Simulation summary

La2O3 in non-crystalline form, reaction La-O + H2 → La-H + H-O of one molecule with one La-O bond, at one 2.39 Å bond picked for a low transition state and for a low product, with the attacked La bonded to 6 O, and the leaving O to 3 La at angles of 105° and 106° to the bond, at the transition state / r2SCAN+rVV10 (remark: a learned potential made the glass; the attacked bond doesn't fully break) / partial charge of the attacked lanthanum from Bader analysis 2.09 e / leaving O Bader charge -1.32 e / net atomic charge of the molecule's attacking H from Bader analysis -0.41 e / partial charge (Bader) on the transferred H 0.30 e
La2Hf2O7 in non-crystalline form, reaction La-O + HCl → La-Cl + H-O of one molecule with one La-O bond, at one 2.41 Å bond picked for a low transition state and for a low product, with the attacked La bonded to 6 O, and the leaving O to 1 Hf and 2 La at angles of 86° and 117° to the bond, before the molecule comes / r2SCAN+rVV10 (remark: a learned potential made the glass) / partial charge of the attacked lanthanum from Bader analysis 2.13 e / leaving O Bader charge -1.35 e
La2Si2O7 in non-crystalline form, reaction La-O + HCl → La-Cl + H-O of one molecule with one La-O bond, at one 2.43 Å bond picked for a low transition state, with the attacked La bonded to 9 O, and the leaving O to 1 Si and 2 La at angles of 103° and 110° to the bond, before the molecule comes / r2SCAN+rVV10 (remark: a learned potential made the glass) / partial charge of the attacked lanthanum from Bader analysis 2.23 e / leaving O Bader charge -1.54 e